DFT results

formula & case & theory & shortest C–Rh bond length between adsorbate and surface [Å] & shortest O–Rh bond length between adsorbate and surface [Å] & longest C-C bond length in the adsorbate [Å] & length of the longest Rh-O bond within the adsorbed species [Å] & length of the longest C-O bond within the adsorbed species [Å] \\
\hline
H-precovered Rh(111) slab (5.1 H atoms/nm²) with adsorbed Rh(acac)3 & 1.57 nm² cell, acac: acetylacetonate & rev-vdW-DF2 & 2.15 & 2.03 & 1.52 & 2.08 & 1.41 \\